HSE gives NaFeTc2O8 [C2/m] a calculated gap of one spin of 3.84 eV.